Calculated properties

r²SCAN predicts that Ta2NbVC4 [P-6m2, No. 187] (1 + 1 superlattice) has a DOS near E_F (about ±0.4 eV) of 0.453 states/eV per atom, a near-E_F spin polarization of 6.74 % and a max. atomic spin moment m_s of 0.993 μB.

GGA-PBEsol predicts that TaMo [P4/nmm, No. 129] (2 + 2 superlattice) has a DOS near E_F (about ±0.4 eV) of 0.615 states/eV per atom, a direction-averaged ω_p of 7.624 eV, an in-plane Drude plasma frequency of 7.768 eV, an unscreened plasma frequency along c of 7.327 eV, a product of resistivity and electron mean free path, averaged over directions of 7.133 10⁻¹⁶ Ω m² and an in-plane ρλ product of 6.827 10⁻¹⁶ Ω m².

GGA-PBE predicts that Ni2AgSn [Fm-3m, No. 225] has a DOS near E_F (about ±0.4 eV) of 0.554 states/eV per atom.

PW91 predicts that FePt2Ni [P4/mmm] has a DOS near E_F (about ±0.4 eV) of 0.861 states/eV per atom, a near-E_F spin polarization of -50.21 % and a max. atomic spin moment m_s of 3.227 μB.

GGA-PBEsol predicts that TiWC [P3m1] has a DOS near E_F (about ±0.4 eV) of 0.454 states/eV per atom.

GGA-PBEsol predicts that tungsten mononitride [P6_3/mmc, No. 194] has a DOS near E_F (about ±0.4 eV) of 0.343 states/eV per atom.

rSCAN gives ordered In0.5Ga0.5Sb [C222, No. 21] a DOS near E_F (about ±0.4 eV) of 0.376 states/eV per atom.

GGA-PBEsol predicts that La2PbSn5 [Pmmm, No. 47] (remark: doubtful) has a DOS near E_F (about ±0.4 eV) of 0.562 states/eV per atom.

r²SCAN gives TaNbGa6 [Cmmm] (1 + 1 superlattice) a DOS near E_F (about ±0.4 eV) of 0.180 states/eV per atom.

GGA-PBEsol gives tungsten tetraboride [Immm, No. 71] a DOS near E_F (about ±0.4 eV) of 0.103 states/eV per atom.

r²SCAN predicts that TaNbCN [P3m1, No. 156] has a DOS near E_F (about ±0.4 eV) of 0.479 states/eV per atom.

LDA predicts that VSnSe2S2 [P-3m1, No. 164] (4 + 4 superlattice) has a DOS near E_F (about ±0.4 eV) of 0.530 states/eV per atom, a near-E_F spin polarization of 50.01 % and a max. atomic spin moment m_s of 1.085 μB.

AM05 predicts that AlInGa2Sb4 [P222] (1 + 1 superlattice) has a DOS near E_F (about ±0.4 eV) of 0.413 states/eV per atom.

GGA-PBEsol predicts that AgGaSTe [P3m1, No. 156] has a DOS near E_F (about ±0.4 eV) of 0.372 states/eV per atom.

revPBE predicts that TaNbPSbS2 [Cm, No. 8] (1 + 1 superlattice) (remark: doubtful: the average over energy may be far from the value at the Fermi level itself, and can even change the other way) has a DOS near E_F (about ±0.4 eV) of 0.390 states/eV per atom.

WC gives HfGe [P6_3/mmc, No. 194] a DOS near E_F (about ±0.4 eV) of 0.338 states/eV per atom.